First-principles data

Formula; Symmetry; Functional; Result
LaCoSb2(100) surface; P4/nmm; DFT (r2SCAN); specific surface energy 0.91 J/m2
Cd2OTe(102) surface; I-42d; r²SCAN+rVV10; specific surface energy 0.54 J/m2
Pd2Au3(010) surface; Cmcm; DFT (r2SCAN); specific surface energy 1.17 J/m2
K4ZrTe4; P4_2/nmc; r²SCAN+rVV10; cell volume per atom 41.4 A^3/atom